MgRhP (space group No. 14), element: P, hole: whole
functional: r2SCAN, with a whole hole
first inflection of the P K edge with a whole hole: 2143.7 eV
first peak of the P K edge with a whole hole: 2145.8 eV
cross-section at the first peak of the P K edge with a whole hole: 0.195 Mb
tallest peak of the P K edge with a whole hole: 2145.8 eV

Li3Bi5(PO4)6 (space group No. 1), element: P, hole: whole
functional: r2SCAN, with a whole hole
first inflection of the P K edge with a whole hole: 2149.7 eV
first peak of the P K edge with a whole hole: 2152.9 eV
cross-section at the first peak of the P K edge with a whole hole: 0.579 Mb
tallest peak of the P K edge with a whole hole: 2152.9 eV